DFT results

- adsorbate-free W(110), reaction SiH2* → SiH* + H* (further dissociation; following SiH4 → SiH3* + H* and then SiH3* → SiH2* + H*; the grafted Si is bonded to four W of the surface), 1.13 nm² simulation cell: r²SCAN+rVV10 Bader atomic charge Q(W) of the reacting atom in the transition-state structure 0.09 e, Bader atomic charge Q(Si) of the reacting atom in the transition-state structure 0.54 e, Bader atomic charge Q(H) of the reacting atom in the transition-state structure -0.40 e